Calculated properties

We ran RPBE//rev-vdW-DF2 on the reaction MoF6* + Si* → MoF5* + SiF* on Si-terminated hexagonal MoSi2(10-11) (remark: the surface itself rearranges; a lower path, on which other bonds change too, may exist; only an estimate, as no saddle converged; further bonds break past the saddle) and found that its activation barrier from reactants adsorbed at infinite separation is 1.17 eV.
When the aqueous cleavage of the B-O bond of [B(OH)F2-OSiH3]⁻ (a cluster model of borosilicate glass) by HF2⁻ (3 further explicit waters, etchant at 1 mol/L, dissociative path) is calculated with DLPNO-CCSD(T)/CBS//B3LYP-D4 plus ωB97M-V/SMD solvation (remark: this method missed its lab check; in ωB97M-V/SMD it lies below a neighboring minimum, so is no barrier from that side; continuum solvation is poor at so high a charge), the Gibbs energy of the first transition state relative to the separated reactants (B-O breaks and H transfer, 25 °C) is 88.9 kJ/mol.
We ran DFT-PBEsol on a single Co adatom on Ta(110) with In in a quarter of its top layer (remark: the same calculation in r2SCAN+rVV10 missed its lab check on metal adatoms; functionals disagree on its spin; the added element's arrangement is assumed) and found that its adsorption energy referenced to the isolated gas-phase atom (negative if bound) is -5.323 eV.
When the gas-phase dissociative electron attachment e⁻ + Si(nPr)Cl → SiCl⁻ + nPr is calculated with r²SCAN-D4//ωB97X-D3(BJ) (remark: not checked against measurements), the thermodynamic threshold (T = 0 K) is 1.33 eV.
We ran r²SCAN+rVV10 on a freestanding (100)-oriented cubic fluorite CeO2 (Fm-3m) film 2 cation layers thick (pristine surface) (remark: the same calculation in HSE06 missed its lab check; it may have no barrier to the lower form; only metastable; the k-mesh can miss a band edge) and found that its ionisation energy I from bulk Ev at the face with higher E_vac is 6.66 eV and its ionization energy from the bulk VBM at the surface with the lower vacuum level is 6.62 eV.
When (Zn, La) co-substituted perovskite SrTiO3 (1 Zn on Ti sites and 2 La on Sr sites per 8 formula units) (minimum-energy configuration among those sampled, fully optimized, P1 symmetry, a ≤ b ≤ c in pseudocubic notation, monodomain, clamped-cell response at 0 K) is calculated with DFT (LDA) (remark: the same calculation in r2SCAN+rVV10 missed its lab check; the cell is polar, so this may be a frozen ferroelectric's response; omits the quantum motion that keeps real SrTiO3 non-polar), the smallest principal component of the static permittivity tensor is 111, the intermediate principal static relative permittivity is 130 and the highest principal value of the static permittivity tensor is 191.
When gaseous SiCpCl3⁻ (doublet, anion of: trichloro(cyclopentadienyl)silane) is calculated with ωB97X-D3(BJ), the minimum Cl atomic spin population (Hirshfeld) is 0.05 and the maximum Hirshfeld Nα − Nβ on one Cl atom is 0.19.
We ran harmonic transition-state theory on rev-vdW-DF2 on the reaction SiFCH3* → CH3* + SiF* on Ru/Si-terminated CsCl-type RuSi(110) (remark: this method missed its lab check on barriers) and found that its log10 of the rate constant of the forward reaction in s⁻¹ at 200 °C is 0.4, its log10 of the rate constant of the forward reaction in s⁻¹ at 300 °C is 2.5, its log10 of the rate constant of the forward reaction in s⁻¹ at 400 °C is 4.0 and its log10 of the backward rate constant in site⁻¹ s⁻¹ at 300 °C and unit coverages is 8.5.
When the reaction N-H* + SiH2Cl2 → N-SiHCl2* + H2 (first ligand exchange) on (0001) face of β-Si3N4 bearing 6.0 NH2 and 6.0 NH per 100 Å² (periodic cell with a 1.50 nm² cross section) is calculated with r²SCAN+rVV10 (remark: other bonds change too), the top of the slab's occupied states referenced to vacuum after the step once any gaseous product has left is -4.79 eV, the lowest unoccupied energy level of the product slab with respect to vacuum, without any gaseous by-product is -0.76 eV and the shift in the cell's dipole toward the vacuum after the step and purge of any gaseous product, referenced to the pre-step surface is -0.45 e Å.
We ran DFT (r2SCAN) on rs-AlN with 25 cation% Mg and 25 cation% Ti (fully relaxed Al24Mg12Ti12N48 supercell, one special quasi-random structure) (remark: not checked against measurements) and found that its unit-cell dimension a is 4.164 Å.
We ran r²SCAN+rVV10 on the reaction In-O + H2O → In-OH + H-O of one molecule with one In-O bond in InGaZnO4 with an amorphous structure (one typical site: 2.19 Å bond, attacked In with 6 O neighbors, leaving O with 4 In neighbors, angles to the bond 108°, 112° and 139°) (remark: not checked against measurements; a learned potential made the glass; other bonds change too; the search is unsure in glasses with a metal) and found that its energy of the molecular precursor state relative to the gas-phase molecule plus the empty glass is 0.15 eV.
We ran harmonic transition-state theory on r²SCAN+rVV10//rev-vdW-DF2 on Ir(CH2CHCH2)2* → Ir(CH2CHCH2)* + CH2CHCH2* on Si-terminated IrSi(011) (b < a < c) (remark: the same calculation in rev-vdW-DF2 missed its lab check on barriers; the barrier may be too low, as DFT didn't follow the whole path) and found that its log10 of the rate constant of the forward reaction in s⁻¹ at 200 °C is 8.3, its log10 of the rate constant of the forward reaction in s⁻¹ at 300 °C is 9.3, its log10 of the rate constant of the forward reaction in s⁻¹ at 400 °C is 10.0 and its log10 of the backward rate constant in site⁻¹ s⁻¹ at 300 °C and unit coverages is 2.3.